DFT results

Zr4Se3S5 (Cm, monoclinic) by rVV10 → hole effective mass mh* harmonically averaged over directions 0.296 m_e, shear modulus (VRH average) 19.29 GPa, modulus of elasticity (Hill average) 49.15 GPa, ω_max(Γ) of the simulation cell 312.7 cm^-1, ZrS2–ZrSe2 mixing energy (P63mc endmembers as reference) 2.553 meV atom⁻¹, ν_VRH 0.274
BaCu2TiS3Se (P1, triclinic) by PBEsol → hole effective mass mh* harmonically averaged over directions 0.556 m_e, shear modulus (VRH average) 21.18 GPa, modulus of elasticity (Hill average) 55.30 GPa, ν_VRH 0.305, longitudinal sound speed in the polycrystalline material 4.105 km s⁻¹